Calculated properties

With r2SCAN+rVV10, we obtain for triclinic C16H19BrO3 (P-1) a V_zz(Br) of 73.4 ×10²¹ V/m², a (V_xx − V_yy)/V_zz at the Br site of 0.09, a magnitude of the Br quadrupole coupling constant of 548 MHz and a highest nuclear quadrupole resonance frequency of bromine of 274 MHz.
With r2SCAN+rVV10, we obtain for trigonal Al2InLiCl8 (P-3m1) a V_zz(Li) of 0.037 ×10²¹ V/m², a (V_xx − V_yy)/V_zz at the Li site of 0.00, a magnitude of the Li quadrupole coupling constant of 0.036 MHz, a highest nuclear quadrupole resonance frequency of lithium of 0.018 MHz, a V_zz(In) of -3.52 ×10²¹ V/m² and a (V_xx − V_yy)/V_zz at the In site of 0.00.
With r²SCAN, we obtain for tetragonal LaCa5Sr4 (P4/mmm) a V_zz(La) of 2.50 ×10²¹ V/m², a (V_xx − V_yy)/V_zz at the La site of 0.00, a magnitude of the La quadrupole coupling constant of 12.4 MHz and a highest nuclear quadrupole resonance frequency of lanthanum of 2.67 MHz.
Calculations on WPd4Ag (Pmmm) with r²SCAN yield a V_zz(W) of 7.28 ×10²¹ V/m², a (V_xx − V_yy)/V_zz at the W site of 0.82, a V_zz(Ag) of 2.08 ×10²¹ V/m² and a (V_xx − V_yy)/V_zz at the Ag site of 0.82.
Calculations on orthorhombic AgCa2SbS4 (Fmm2) with r²SCAN yield a V_zz(Sb) of -18.2 ×10²¹ V/m², a (V_xx − V_yy)/V_zz at the Sb site of 0.60, a magnitude of the Sb quadrupole coupling constant of 239 MHz and a highest nuclear quadrupole resonance frequency of antimony of 67.5 MHz.
Calculations on trigonal SnAgNaCl6 (P-31c) with r2SCAN+rVV10 yield a V_zz(Na) of 0.25 ×10²¹ V/m², a (V_xx − V_yy)/V_zz at the Na site of 0.00, a magnitude of the Na quadrupole coupling constant of 0.623 MHz, a highest nuclear quadrupole resonance frequency of sodium of 0.311 MHz, a V_zz(Ag) of -0.51 ×10²¹ V/m² and a (V_xx − V_yy)/V_zz at the Ag site of 0.00.
Calculations on triclinic AgNa2ICl6 (P1) with r2SCAN+rVV10 yield a V_zz(Ag) of -12.7 ×10²¹ V/m², a (V_xx − V_yy)/V_zz at the Ag site of 0.61, a V_zz(I) of -172 ×10²¹ V/m², a (V_xx − V_yy)/V_zz at the I site of 0.09, a magnitude of the I quadrupole coupling constant of 2866 MHz and a highest nuclear quadrupole resonance frequency of iodine of 858 MHz.
Calculations on trigonal Cd2EuSb2 (P-3m1) with r2SCAN+rVV10 yield a V_zz(Sb) of -1.96 ×10²¹ V/m², a (V_xx − V_yy)/V_zz at the Sb site of 0.00, a magnitude of the Sb quadrupole coupling constant of 25.7 MHz and a highest nuclear quadrupole resonance frequency of antimony of 7.72 MHz.